| crystal | method | remark | B_i migration barrier, [1$\bar{2}$10] direction [eV] | B_i migration barrier, [10$\bar{1}$$\bar{2}$] direction [eV] |
|---|---|---|---|---|
| B diffusion along the (10-11)[1-210] symmetric tilt grain boundary in hcp Ru | r2SCAN | this method missed its lab check | 1.13 | 2.10 |